The band of the O-H stretch of hydrogen-bonded OH bonded to Si (the lower in wavenumber of 2 such; one mode per cell) at the reacting site after the step Si-O-H* + HfCl4 → Si-O-HfCl3* + HCl (earlier: SiCl4 binds at O-H and loses Cl as HCl, then H2O replaces the grafted group's Cl with OH, releasing HCl (three times)) on α-cristobalite SiO₂(101) with a single-silanol density of 4.9 nm⁻² (1.6 nm² cell) was studied in rev-vdW-DF2 (remark: not checked against measurements; the product may have lower forms), where its IR intensity per cell with the field normal to the surface equals 26 km/mol. Ge–Ge scission by F⁻ in aqueous media (germanium modeled as the Ge(GeH₃)(OH)₂–GeH₃ cluster) (6 further explicit waters, etchant at 1 mol/L, associative path) was studied in LC-ωPBE-D3(BJ)/SMD//B3LYP-D4 (remark: this method missed its lab check), where its relative Gibbs energy of the pre-reactive complex (25 °C, separated reactants as zero) equals 9.8 kJ mol⁻¹, its Gibbs energy of activation Δ‡G for TS1 measured from the isolated reactants (formation of the Ge-F bond, 25 °C) equals 39.2 kJ mol⁻¹, its relative Gibbs energy of intermediate 1 (adduct, 25 °C, separated reactants = 0) equals 35.3 kJ mol⁻¹, its ΔG_TS2 (Ge-Ge breaking, T = 25 °C, relative to the free reactants) equals 123.1 kJ mol⁻¹, its relative free energy of the bond-cleaved second intermediate bearing a new group on its center (25 °C, sum of isolated reactants set to zero) equals 105.7 kJ mol⁻¹ and its Gibbs free energy of TS3 (H transfer) relative to the separated reactants at 25 °C equals 115.2 kJ mol⁻¹. Within r²SCAN, an O atom (bonded to 4 In; to 3 In without the defect; 3.36 Å from the defect) at an O vacancy (charge 0; the missing O was bonded to 2 In, 1 Ga and 1 Zn; nearest metals In at 1.9 Å, Ga at 2.2 Å, Zn at 2.4 Å, In at 2.8 Å and Ga at 3.5 Å) in amorphous In-Ga-Zn oxide (In:Ga:Zn = 2:3:1) (remark: such values missed their lab check; a learned potential made the glass) is found to have a ¹⁷O quadrupolar coupling constant C_Q of 2.19 MHz and an electric-field-gradient (EFG) asymmetry η of 0.81. Within HSE06, Li on Ga's site next to Sc on Ga's site in wurtzite GaN in P63mc (charge 0, spin 1, about Cs symmetry, nucleus: Ga with 4 N at 1.93 to 1.94 Å, 1.94 Å from the atom with the most spin, mean of 2 alike) (remark: the isotropic part lacks core polarization) is found to have an isotropic hf interaction constant a of ⁶⁹Ga of -52.2 MHz and an anisotropic part (A∥ − a_iso)/2 of the ⁶⁹Ga hyperfine interaction of 0.58 MHz.